Computed values

Within r²SCAN+rVV10, a P atom (in C4H10O2P; bonded to 2 O and C, and to W of the surface) of reacted BuPO3H2 (split into C4H10O2P (on W) and OH (on W)) on clean W(110) (coverage 0.67 per nm²) (remark: other products may be lower) is found to have a smallest bonded P–O distance of 1.58 Å, a d_max(P–O) of 1.70 Å, a bond distance R(P–C) of 1.82 Å, an adsorbate–substrate bond distance d(P–W) of 2.39 Å and a height above the topmost non-hydrogen atom of the adsorbate-free surface of 2.2 Å.